Calculated properties

clean TiN(100) surface, reaction Ru(tmm)(CO)3 → Ru(tmm)(CO)2* + CO* (Ru(tmm)(CO)3 = tricarbonyl(trimethylenemethane)ruthenium) at a full inhibitor layer of 1-octanethiol (bound by OctSH → C8H17S* + ½ H2; 5.6 per nm²), 1.78 nm² supercell, gas pressure 10 Pa
functional: transition-state theory on r2SCAN+rVV10
remark: not checked against measurements; from a constrained structure, not a true saddle; with estimated vibrations
Arrhenius activation energy of the reaction from the adsorbed state (250 °C): 6.64 eV
log10 of the prefactor of the reaction from the adsorbed state in s⁻¹ (250 °C): 11.3
log10 of the rate constant of the reaction from the adsorbed state in s⁻¹ (250 °C): -52.6
log10 of the reaction probability per collision (250 °C): -68.3

bare ruthenium(0001), reaction Ru(EtCp)2 → C14H17Ru* + H* (by C-H scission; Ru(EtCp)2 = bis(ethylcyclopentadienyl)ruthenium) at a full inhibitor layer of (diethylamino)trimethylsilane (bound by SiMe3(NEt2) → SiC7H18N* + ½ H2; 1.9 per nm²), 1.57 nm² supercell, gas pressure 10 Pa
functional: transition-state theory on rev-vdW-DF2//r2SCAN+rVV10
remark: not checked against measurements; the inhibitors move aside, over an unknown barrier; with estimated vibrations
Arrhenius activation energy of the reaction from the adsorbed state (250 °C): 0.91 eV
log10 of the rate constant of the reaction from the adsorbed state in s⁻¹ (250 °C): 4.1
log10 of the reverse rate constant in s⁻¹ (250 °C): 6.6
log10 of the reaction probability per collision (250 °C): -9.9

a-HfO2 with 6.7 F/nm², reaction Ru(tmm)(CO)3 → Ru(tmm)(CO)2* + CO (Ru(tmm)(CO)3 = tricarbonyl(trimethylenemethane)ruthenium), 1.19 nm² supercell, gas pressure 10 Pa
functional: transition-state theory on HSE06-D3(BJ)//r2SCAN+rVV10
remark: r2SCAN+rVV10 missed its lab check on sticking probabilities; one patch of a glass that a learned potential made; the slab has a lower form
Arrhenius activation energy of the reaction from the adsorbed state (250 °C): 1.91 eV
log10 of the rate constant of the reaction from the adsorbed state in s⁻¹ (250 °C): -5.6
log10 of the reverse rate constant in s⁻¹ (250 °C): 11.4
log10 of the reaction probability per collision (250 °C): -13.3

amorphous SiO2 dried to 1.4 free OH per nm², with strained Si atoms exposed, reaction Ru(EtCp)2 → RuC14H17* + H* (Ru(EtCp)2 = bis(ethylcyclopentadienyl)ruthenium) at a full inhibitor layer of aniline (bound by aniline → C6H6N* + H*; 1.4 per nm²), 1.45 nm² supercell, gas pressure 10 Pa
functional: transition-state theory on ωB97M-V//r2SCAN+rVV10
remark: not checked against measurements; one patch of a glass that a learned potential made; the slab has a lower form; with estimated vibrations
Arrhenius activation energy of the reaction from the adsorbed state (250 °C): 2.66 eV
log10 of the rate constant of the reaction from the adsorbed state in s⁻¹ (250 °C): -14.6
log10 of the reverse rate constant in s⁻¹ (250 °C): 0.8
log10 of the forward rate per site in s⁻¹, ignoring the reverse reaction (250 °C): -19.3

bare Cu(100), reaction Ru(tmm)(CO)3 → Ru(tmm)(CO)2* + CO* (Ru(tmm)(CO)3 = tricarbonyl(trimethylenemethane)ruthenium) at a full inhibitor layer of (dimethylamino)trimethylsilane (bound by SiMe3(NMe2) → SiC5H14N* + ½ H2; 2.0 per nm²), less one molecule per cell,, 1.01 nm² cell, gas at 10 Pa
functional: transition-state theory on rev-vdW-DF2//r2SCAN+rVV10
remark: not checked against measurements; with estimated vibrations
Arrhenius activation energy of the reaction from the adsorbed state (250 °C): 0.31 eV
log10 of the rate constant of the reaction from the adsorbed state in s⁻¹ (250 °C): 10.1
log10 of the reverse rate constant in s⁻¹ (250 °C): 5.2
log10 of the forward rate per site in s⁻¹, ignoring the reverse reaction (250 °C): 4.0

bare tungsten(110), reaction [C4H9S]* + Ta(NMe2)5 → NMe2* + [C4H9S]Ta(NMe2)4 (Ta(NMe2)5 = pentakis(dimethylamido)tantalum) at a full inhibitor layer of butanethiol (bound by BuSH → C4H9S* + ½ H2; 6.1 per nm²), 1.48 nm² supercell, gas pressure 10 Pa
functional: transition-state theory on rev-vdW-DF2//r2SCAN+rVV10
remark: not checked against measurements; a surface atom is drawn up, over an unknown barrier; an inhibitor lifts off the surface, over an unknown barrier; from a constrained structure, not a true saddle; with estimated vibrations
Arrhenius activation energy of the reaction from the adsorbed state (250 °C): 10.28 eV
log10 of the rate constant of the reaction from the adsorbed state in s⁻¹ (250 °C): -89.5
log10 of the reaction probability per collision (250 °C): -105.6

amorphous Si3N4 with 4.3 NH2 and 4.3 NH per nm², carrying the product of N-H* + CoCp2 → N-Co(C5H5)* + CpH, reaction Co(C5H5)* + H2 → CoH* + CpH, 1.16 nm² supercell, gas pressure 10 Pa
functional: transition-state theory on rev-vdW-DF2//r2SCAN+rVV10
remark: not checked against measurements; a bond of the adsorbed molecule is much longer than in the gas; includes a rearrangement of the surface; its edge-sharing tetrahedra may be unusually reactive; one patch of a glass that a learned potential made; the precursor's own reaction is doubtful; the reference surface relaxed to a lower form; the slab has a lower form
Arrhenius activation energy of the reaction from the adsorbed state (250 °C): 0.62 eV
log10 of the rate constant of the reaction from the adsorbed state in s⁻¹ (250 °C): 7.3

amorphous Al2O3 with 7.2 OH per nm², carrying the product of O-H* + Ru(acac)2(CO)2 → O-Ru(acac)(CO)2* + Hacac, reaction Ru(acac)(CO)2* + H2 → RuH(CO)2* + Hacac, 2.22 nm² supercell, gas pressure 10 Pa
functional: transition-state theory on rev-vdW-DF2//r2SCAN+rVV10
remark: not checked against measurements; one patch of a glass that a learned potential made; the slab has a lower form
Arrhenius activation energy of the reaction from the adsorbed state (250 °C): 0.86 eV
log10 of the rate constant of the reaction from the adsorbed state in s⁻¹ (250 °C): 4.5
log10 of the reverse rate constant in s⁻¹ (250 °C): 6.1
Arrhenius activation energy of desorption of the gaseous product (250 °C): 0.77 eV
log10 of the rate constant of desorption of the gaseous product in s⁻¹ (250 °C): 11.1
log10 of the reaction probability per collision (250 °C): -5.8

bare (001) surface of tetragonal β-Mo2N-type W2N, reaction MoCl5 → MoCl3* + Cl* + Cl* (in which further bonds part too), 1.46 nm² supercell, gas pressure 10 Pa
functional: transition-state theory on r2SCAN+rVV10
remark: this method missed its lab check on sticking probabilities; the slab has a lower form
Arrhenius activation energy of the reaction from the adsorbed state (250 °C): 0.39 eV
log10 of the prefactor of the reaction from the adsorbed state in s⁻¹ (250 °C): 13.0
log10 of the rate constant of the reaction from the adsorbed state in s⁻¹ (250 °C): 9.2
log10 of the forward rate per site in s⁻¹, ignoring the reverse reaction (250 °C): 4.1